First-principles data

Crystal; System; Functional; Remark; Energy per unit area required to separate the layers [meV/Å²]; d_int (distance between the layers' facing atomic planes) [angstrom]; Vacuum-to-vacuum electrostatic potential step (top minus bottom) [V]
heterostructure of monolayer BN on polar monolayer CuBiP₂Se₆; BN on the polar layer's Cu-bearing face, √7×√7 on 1×1 cells twisted by 19°, polar layer strained to fit with its dipole pointing at the interface; rev-vdW-DF2; not checked against measurements; 16.09; 3.420; 0.479